## pristine RuAl(110), ordered monolayer of the thiol C11H24S (R-SH → RS* + ½ H2, R = undecyl)
optB88-vdW on rev-vdW-DF2 geometries results
remark: not checked against measurements; r2SCAN+rVV10's magnetism here may be an artefact; a small difference, which magnifies errors
reaction energy per added molecule (on going from 3.19 to 3.99 per nm², negative if favourable): -3.6 eV
reaction energy per added molecule (on going from 3.99 to 5.32 per nm², negative if favourable): -2.7 eV

## bare monoclinic HfO$_2$(001) substrate, ordered monolayer of the sulfonic acid C10H5F17O3S (R-SO3H → RSO3* + H*, R = 1H,1H,2H,2H-perfluorodecyl, H* on a surface anion)
r²SCAN+rVV10 on rev-vdW-DF2 geometries results
remark: not checked against measurements; the surface may rebuild to a lower form; a small difference, which magnifies errors; at one density or more, includes a rearrangement of the surface
reaction energy per added molecule (on going from 1.90 to 2.53 per nm², negative if favourable): -3.7 eV
reaction energy per added molecule (on going from 2.53 to 3.79 per nm², negative if favourable): -3.9 eV

## clean wurtzite ZnO(10-10) slab, ordered monolayer of the sulfonic acid C10H5F17O3S (R-SO3H → RSO3* + H*, R = 1H,1H,2H,2H-perfluorodecyl, H* on a surface anion)
optB88-vdW on rev-vdW-DF2 geometries results
remark: not checked against measurements; a small difference, which magnifies errors
reaction energy per added molecule (on going from 1.99 to 2.39 per nm², negative if favourable): -3.6 eV
reaction energy per added molecule (on going from 2.39 to 2.98 per nm², negative if favourable): -4.8 eV

## alpha-phase Al$_2$O$_3$ with a clean exposed (1-102) plane, ordered monolayer of the amine C18H39N (R-NH2 → RNH2*, R = octadecyl)
optB88-vdW on rev-vdW-DF2 geometries results
remark: not checked against measurements; a small difference, which magnifies errors
reaction energy per added molecule (on going from 2.74 to 4.11 per nm², negative if favourable): -4.2 eV

## bare (010) facet of the β polymorph of Ga$_2$O$_3$, ordered monolayer of the thiol C18H38S (R-SH → RS* + H*, R = octadecyl, H* on a surface anion)
rev-vdW-DF2 results
remark: not checked against measurements; the uncoated surface has a lower, rebuilt form; a small difference, which magnifies errors
reaction energy per added molecule (on going from 2.91 to 4.37 per nm², negative if favourable): -2.6 eV

## bare monoclinic ZrO2(-111), ordered monolayer of the alcohol C10H5F17O (R-OH → RO* + H*, R = 1H,1H,2H,2H-perfluorodecyl, H* on a surface anion)
rev-vdW-DF2 results
remark: not checked against measurements; a small difference, which magnifies errors; at one density or more, protons moved, so the layer isn't quite the equation's product
reaction energy per added molecule (on going from 2.25 to 3.38 per nm², negative if favourable): -1.5 eV

## pristine AlN(10-10), ordered monolayer of the phosphonic acid C11H25O3P (R-PO(OH)2 → RPO3H* + H*, R = undecyl, H* on a surface anion)
optB88-vdW on rev-vdW-DF2 geometries results
remark: not checked against measurements; a small difference, which magnifies errors; at one density or more, protons moved, so the layer isn't quite the equation's product
reaction energy per added molecule (on going from 2.59 to 3.24 per nm², negative if favourable): -8.6 eV

## bare Ni(111) surface, ordered monolayer of the thiol C11H22S (R-SH → RS* + ½ H2, R = undec-10-enyl)
BEEF-vdW on rev-vdW-DF2 geometries results
remark: not checked against measurements; a small difference, which magnifies errors
reaction energy per added molecule (on going from 3.85 to 4.81 per nm², negative if favourable): -2.1 eV
reaction energy per added molecule (on going from 4.81 to 5.50 per nm², negative if favourable): -2.5 eV

## bare Pt(111), ordered monolayer of the phosphonic acid C11H25O3P (R-PO(OH)2 → RPO3H* + ½ H2, R = undecyl)
optB88-vdW on rev-vdW-DF2 geometries results
remark: not checked against measurements; a small difference, which magnifies errors; at one density or more, includes a rearrangement of the surface
reaction energy per added molecule (on going from 4.28 to 5.00 per nm², negative if favourable): -2.5 eV

## bare Au(111) surface, ordered monolayer of the amine C12H27N (R-NH2 → RNH2*, R = dodecyl)
rev-vdW-DF2 results
remark: not checked against measurements; without the herringbone reconstruction; a small difference, which magnifies errors
reaction energy per added molecule (on going from 3.92 to 4.58 per nm², negative if favourable): -1.1 eV

## bare Ag(111) surface, ordered monolayer of the alkyne C14H26 (R-C≡CH → RCC* + ½ H2, R = dodecyl)
BEEF-vdW on rev-vdW-DF2 geometries results
remark: not checked against measurements; a small difference, which magnifies errors
reaction energy per added molecule (on going from 3.97 to 4.63 per nm², negative if favourable): -0.6 eV
reaction energy per added molecule (on going from 4.63 to 5.56 per nm², negative if favourable): -0.5 eV

## clean rutile TiO$_2$ (110) surface, ordered monolayer of the carboxylic acid C11H5F17O2 (R-COOH → RCOO* + H*, R = 1H,1H,2H,2H-perfluorodecyl, H* on a surface anion)
BEEF-vdW on rev-vdW-DF2 geometries results
remark: not checked against measurements; sensitive to the slab's thickness; a small difference, which magnifies errors; at one density or more, protons moved, so the layer isn't quite the equation's product
reaction energy per added molecule (on going from 2.61 to 3.49 per nm², negative if favourable): -1.7 eV

## β-Si$_3$N$_4$(0001) (6.0 OH/nm², 6.0 NH/nm²), ordered monolayer of the silanetriol C11H27NO3Si (O-H* + R-Si(OH)3 → O-Si(OH)2R* + H2O, R = 11-aminoundecyl)
r²SCAN+rVV10 on rev-vdW-DF2 geometries results
remark: not checked against measurements; the silanes aren't cross-linked; the uncoated surface has a lower, rebuilt form; a small difference, which magnifies errors
reaction energy per added molecule (on going from 2.00 to 4.00 per nm², negative if favourable): -1.2 eV

## clean rutile GeO$_2$ (110) surface, ordered monolayer of the sulfonic acid C18H38O3S (R-SO3H → RSO3* + H*, R = octadecyl, H* on a surface anion)
r²SCAN+rVV10 on rev-vdW-DF2 geometries results
remark: not checked against measurements; sensitive to the slab's thickness; a small difference, which magnifies errors; at one density or more, not every molecule is bonded to the surface; at one density or more, protons moved, so the layer isn't quite the equation's product
reaction energy per added molecule (on going from 3.74 to 4.20 per nm², negative if favourable): -2.1 eV

## bare tetragonal SrTiO3(001), TiO2-ended, ordered monolayer of the amine C18H39N (R-NH2 → RNH2*, R = octadecyl)
rev-vdW-DF2 results
remark: not checked against measurements; a small difference, which magnifies errors
reaction energy per added molecule (on going from 3.30 to 4.95 per nm², negative if favourable): -2.2 eV

## pristine GaN(10-10), ordered monolayer of the carboxylic acid C13H23F3O2 (R-COOH → RCOO* + H*, R = 12,12,12-trifluorododecyl, H* on a surface anion)
rev-vdW-DF2 results
remark: not checked against measurements; a small difference, which magnifies errors
reaction energy per added molecule (on going from 2.43 to 3.04 per nm², negative if favourable): -4.6 eV
reaction energy per added molecule (on going from 3.04 to 4.06 per nm², negative if favourable): -3.0 eV